Relaxed structures from a DFT study of atomic I adsorbed on Si-terminated tetragonal MoSi2(112) precovered with 6.5 Br per nm²

They can include metastable forms and reference structures, such as a clean host or a free molecule. Learned potentials proposed many of the starting structures, and made any amorphous part.

A slab (Br8IMo24Si60), relaxed in rev-vdW-DF2 with the first 48 atoms held:
93
Lattice="12.8556 0 0 -3.222 9.6417 0 0 0 25" pbc="T T F"
Si 3.178 3.18 6
Si 9.606 3.18 6
Si -0.039 6.394 6
Si 6.389 6.394 6
Si 3.172 9.608 6
Si 9.6 9.608 6
Si 5.609 2.397 6.673
Si 12.036 2.397 6.673
Si 2.392 5.611 6.673
Si 8.82 5.611 6.673
Si -0.825 8.825 6.673
Si 5.603 8.825 6.673
Mo 1.581 1.583 7.321
Mo 8.009 1.583 7.321
Mo 4.793 4.797 7.321
Mo 11.22 4.797 7.321
Mo 1.576 8.011 7.321
Mo 8.004 8.011 7.321
Si 3.982 0.769 7.968
Si 10.41 0.769 7.968
Si 0.765 3.983 7.968
Si 7.193 3.983 7.968
Si 3.977 7.197 7.968
Si 10.404 7.197 7.968
Si 3.196 3.199 8.641
Si 9.624 3.199 8.641
Si -0.02 6.413 8.641
Si 6.407 6.413 8.641
Si 3.191 9.627 8.641
Si 9.619 9.627 8.641
Mo 5.597 2.385 9.289
Mo 12.024 2.385 9.289
Mo 2.38 5.599 9.289
Mo 8.808 5.599 9.289
Mo -0.836 8.813 9.289
Mo 5.591 8.813 9.289
Si 1.57 1.571 9.937
Si 7.997 1.571 9.937
Si 4.781 4.785 9.937
Si 11.209 4.785 9.937
Si 1.564 7.999 9.937
Si 7.992 7.999 9.937
Si 4 0.787 10.609
Si 10.428 0.787 10.609
Si 0.784 4.001 10.609
Si 7.212 4.001 10.609
Si 3.995 7.215 10.609
Si 10.423 7.215 10.609
Mo 3.194 3.196 11.248
Mo 9.602 3.194 11.239
Mo 3.191 9.629 11.248
Mo -0.029 6.4 11.253
Mo 6.411 6.391 11.282
Mo 9.608 9.609 11.287
Si 5.612 2.402 11.862
Si 2.412 5.598 11.852
Si 8.754 5.661 11.885
Si -0.83 8.828 11.861
Si 5.622 8.823 11.877
Si 12 2.364 12.079
Si 8.018 1.614 12.584
Si -1.461 4.724 12.556
Si 1.607 1.626 12.685
Si 4.8 4.787 12.712
Si 1.59 8.012 12.709
Si 8.053 8.013 12.803
Mo 4.012 0.782 13.102
Mo 3.979 7.226 13.088
Mo 10.359 0.777 13.216
Mo 7.213 3.934 13.248
Mo 0.894 4.057 13.193
Mo -2.364 7.221 13.203
Si 3.248 3.15 13.817
Si 0.056 6.378 13.803
Si 6.28 6.665 13.838
Si -3.018 9.552 13.816
Si 3.158 9.588 13.812
Si 9.563 4.869 13.979
Si 2.597 5.628 14.45
Si 5.624 2.281 14.478
Si 9.221 2.634 14.503
Si -0.428 8.676 14.458
Si 5.45 8.969 14.539
Si 11.679 1.119 15.267
Br 6.688 5.219 15.617
I 0.068 3.278 15.81
Br 9.956 6.409 15.766
Br 5.37 2.167 16.732
Br 2.613 5.651 16.722
Br -0.417 8.748 16.719
Br 9.022 2.661 16.788
Br 5.176 8.623 16.765
Br 11.826 0.09 17.252

A slab (Br8IMo24Si60), relaxed in rev-vdW-DF2 with the first 48 atoms held:
93
Lattice="12.8556 0 0 -3.222 9.6417 0 0 0 25" pbc="T T F"
Si 3.178 3.18 6
Si 9.606 3.18 6
Si -0.039 6.394 6
Si 6.389 6.394 6
Si 3.172 9.608 6
Si 9.6 9.608 6
Si 5.609 2.397 6.673
Si 12.036 2.397 6.673
Si 2.392 5.611 6.673
Si 8.82 5.611 6.673
Si -0.825 8.825 6.673
Si 5.603 8.825 6.673
Mo 1.581 1.583 7.321
Mo 8.009 1.583 7.321
Mo 4.793 4.797 7.321
Mo 11.22 4.797 7.321
Mo 1.576 8.011 7.321
Mo 8.004 8.011 7.321
Si 3.982 0.769 7.968
Si 10.41 0.769 7.968
Si 0.765 3.983 7.968
Si 7.193 3.983 7.968
Si 3.977 7.197 7.968
Si 10.404 7.197 7.968
Si 3.196 3.199 8.641
Si 9.624 3.199 8.641
Si -0.02 6.413 8.641
Si 6.407 6.413 8.641
Si 3.191 9.627 8.641
Si 9.619 9.627 8.641
Mo 5.597 2.385 9.289
Mo 12.024 2.385 9.289
Mo 2.38 5.599 9.289
Mo 8.808 5.599 9.289
Mo -0.836 8.813 9.289
Mo 5.591 8.813 9.289
Si 1.57 1.571 9.937
Si 7.997 1.571 9.937
Si 4.781 4.785 9.937
Si 11.209 4.785 9.937
Si 1.564 7.999 9.937
Si 7.992 7.999 9.937
Si 4 0.787 10.609
Si 10.428 0.787 10.609
Si 0.784 4.001 10.609
Si 7.212 4.001 10.609
Si 3.995 7.215 10.609
Si 10.423 7.215 10.609
Mo 3.206 3.196 11.248
Mo 9.602 3.201 11.242
Mo -0.033 6.412 11.263
Mo 6.415 6.401 11.305
Mo 3.21 9.626 11.287
Mo 9.615 9.603 11.27
Si 5.613 2.405 11.865
Si 12.007 2.418 11.885
Si 2.417 5.611 11.853
Si 8.756 5.628 11.895
Si -0.837 8.813 11.861
Si 5.599 8.824 11.999
Si 8.065 1.631 12.632
Si -1.487 4.745 12.579
Si 8.092 8.005 12.6
Si 1.577 1.576 12.698
Si 4.785 4.783 12.7
Si 1.548 7.995 12.75
Mo 3.966 0.782 13.091
Mo 0.836 4 13.116
Mo 10.497 0.821 13.153
Mo -2.38 7.243 13.229
Mo 3.944 7.17 13.159
Mo 7.202 3.947 13.272
Si 6.253 0.139 13.768
Si 3.166 3.129 13.82
Si 0.033 6.342 13.846
Si -3.195 9.581 13.837
Si 6.252 6.619 13.876
Si 9.541 4.795 13.993
Si -0.405 2.244 14.477
Si 5.435 2.445 14.495
Si 2.49 5.504 14.468
Si -0.545 8.749 14.464
Si 9.303 2.524 14.557
Si 6.884 8.747 14.797
Br 6.683 5.147 15.676
Br 10.025 6.285 15.767
I 3.955 8.526 15.772
Br 5.196 2.215 16.747
Br -0.222 2.297 16.727
Br 2.445 5.344 16.741
Br -0.525 8.773 16.731
Br 8.899 2.403 16.782
Br 7.553 8.557 16.945

A slab (Br8Mo24Si60), relaxed in rev-vdW-DF2 with the first 48 atoms held:
92
Lattice="12.8556 0 0 -3.222 9.6417 0 0 0 25" pbc="T T F"
Si 3.178 3.18 6
Si 9.606 3.18 6
Si -0.039 6.394 6
Si 6.389 6.394 6
Si 3.172 9.608 6
Si 9.6 9.608 6
Si 5.609 2.397 6.673
Si 12.036 2.397 6.673
Si 2.392 5.611 6.673
Si 8.82 5.611 6.673
Si -0.825 8.825 6.673
Si 5.603 8.825 6.673
Mo 1.581 1.583 7.321
Mo 8.009 1.583 7.321
Mo 4.793 4.797 7.321
Mo 11.22 4.797 7.321
Mo 1.576 8.011 7.321
Mo 8.004 8.011 7.321
Si 3.982 0.769 7.968
Si 10.41 0.769 7.968
Si 0.765 3.983 7.968
Si 7.193 3.983 7.968
Si 3.977 7.197 7.968
Si 10.404 7.197 7.968
Si 3.196 3.199 8.641
Si 9.624 3.199 8.641
Si -0.02 6.413 8.641
Si 6.407 6.413 8.641
Si 3.191 9.627 8.641
Si 9.619 9.627 8.641
Mo 5.597 2.385 9.289
Mo 12.024 2.385 9.289
Mo 2.38 5.599 9.289
Mo 8.808 5.599 9.289
Mo -0.836 8.813 9.289
Mo 5.591 8.813 9.289
Si 1.57 1.571 9.937
Si 7.997 1.571 9.937
Si 4.781 4.785 9.937
Si 11.209 4.785 9.937
Si 1.564 7.999 9.937
Si 7.992 7.999 9.937
Si 4 0.787 10.609
Si 10.428 0.787 10.609
Si 0.784 4.001 10.609
Si 7.212 4.001 10.609
Si 3.995 7.215 10.609
Si 10.423 7.215 10.609
Mo 3.206 3.197 11.243
Mo 9.608 3.2 11.243
Mo -0.036 6.407 11.259
Mo 6.409 6.393 11.277
Mo 3.204 9.632 11.257
Mo 9.617 9.608 11.259
Si 5.61 2.399 11.869
Si 12.005 2.401 11.893
Si 2.416 5.607 11.851
Si 8.754 5.659 11.88
Si -0.832 8.819 11.863
Si 5.625 8.833 11.877
Si 8.039 1.622 12.604
Si -1.479 4.742 12.588
Si 1.598 1.571 12.734
Si 4.791 4.776 12.72
Si 1.579 8 12.751
Si 8.02 8.017 12.781
Mo 4.01 0.776 13.103
Mo 0.846 4 13.126
Mo 3.981 7.221 13.1
Mo 10.437 0.804 13.175
Mo -2.38 7.256 13.223
Mo 7.217 3.936 13.259
Si 3.215 3.143 13.829
Si 0.04 6.344 13.844
Si 6.27 6.614 13.837
Si 3.196 9.578 13.827
Si 9.642 9.578 13.82
Si 9.532 4.883 13.995
Si -0.449 2.235 14.484
Si 5.639 2.244 14.482
Si 9.3 2.615 14.533
Si 2.53 5.595 14.461
Si -0.525 8.749 14.458
Si 5.564 8.936 14.522
Br 6.662 5.183 15.632
Br 9.898 6.436 15.766
Br 5.349 2.149 16.73
Br -0.207 2.243 16.73
Br 2.547 5.609 16.721
Br -0.533 8.805 16.718
Br 8.993 2.626 16.775
Br 5.597 8.615 16.767
